With r²SCAN+U, by a search for non-collinear orders, we obtain for Mn7Fe16O32 [P-1, #2] a net moment with spins free to turn of 53.00 μB per formula unit.
Calculations on Cu3Re2O10 [P-1, #2] with r²SCAN+U+rVV10, by a search for non-collinear orders yield a net moment with spins free to turn of 0.00 μB per formula unit.
Calculations on Pb2Cu2O7 [Fd-3m] with r²SCAN+U, by a search for non-collinear orders yield a net moment with spins free to turn of 0.00 μB per formula unit.
Calculations on Fe2MoO6 [R3m, #160] with r²SCAN, by a search for non-collinear orders yield a net moment with spins free to turn of 0.00 μB per formula unit.